First-principles data

| Crystal | System | Theory | Remark | Result |
|---|---|---|---|---|
| clean monoclinic ZrO<sub>2</sub>(001) | ordered monolayer of C6H6O (R-OH → RO* + H*, R = phenyl, H* on a surface anion), 2.48 molecules per nm², 2 per cell | rev-vdW-DF2 | this kind of calculation missed its lab check; such changes were mostly too negative; the surface may rebuild to a lower form | work function change upon coating (vacuum level shift, no band bending) -0.56 eV |
| clean Pt(111) | ordered monolayer of the phosphonic acid C12H27O3P (R-PO(OH)2 → RPO3* + H2, R = dodecyl), 4.28 molecules per nm², 2 per cell | optB88-vdW on rev-vdW-DF2 geometries | this kind of calculation missed its lab check; such changes were mostly too negative; noisy by about 0.05 eV | ΔΦ -1.50 eV |